Calculated properties

| formula | case | method | remark | smallest bonded Hf–O distance [Å] | longest Hf-O bond distance [Å] | surface–adsorbate Hf–N bond length [Å] |
|---|---|---|---|---|---|---|
| bare (-111) surface of monoclinic HfO2 | surface Hf atom (bonded to 6 O, and to N of the adsorbate; 1.1 Å below the adsorbate-free surface's top heavy atom) beside intact adsorbed SiMe3(NHSiMe3), coverage 0.76 per nm² | r²SCAN+rVV10 | at best metastable, as a reacted form is lower | 2.09 | 2.23 | 2.51 |